Calculated properties

Al at the Σ9 (114)[1-10] symmetric tilt grain boundary in fcc Ir (substituting for Ir 1.7 Å from the boundary plane, one solute atom per 1.25 nm²) was studied in r2SCAN (remark: this method missed its lab check), where its energy change on moving the solute from a substitutional site in bulk Ir to the segregation site equals -0.07 eV.